{"formula": "F-decorated Ge dangling bond with three Ge back-bonds near the nitrided GeO2/Ge(001) interface", "case": "0.9 angstroms inside the germanium from interface 2", "xc": "HSE06", "remark": "one site in one model; one charge is only metastable; a lower structure may be missing; this method missed its lab check", "thermodynamic charge-state transition energy (0/-2) from the top of the germanium valence band [eV]": 1.63}